DFT results

boron monoarsenide (space group F-43m), under uniaxial tension along [100], all other stress components relaxed; DFT-r2SCAN; B-As bond length (most elongated bond of this type) under a tensile strain of 0% 2.072 Å; B-As bond length (most elongated bond of this type) under a tensile strain of 1% 2.077 Å; B-As bond length (most elongated bond of this type) under a tensile strain of 2.5% 2.084 Å; B-As bond length (most elongated bond of this type) under a tensile strain of 5% 2.097 Å; B-As bond length (most elongated bond of this type) under a tensile strain of 7.5% 2.112 Å; B-As bond length (most elongated bond of this type) under a tensile strain of 10% 2.128 Å